Calculated properties

[r2SCAN+D4+SOC] Na3Sr3AsSb2 (P-62m): electron effective mass = 0.21 m_0
[LAK] Mg₂BaH₆ (#123): electron effective mass = 0.40 m_0
[r²SCAN] Pb₂SbAsO₄I₂ (#38) (remark: doubtful: two programs disagree under PBEsol): electron effective mass = 0.37 m_0
[GGA-PBEsol] RaBa₃F₈ (#221): electron effective mass = 0.47 m_0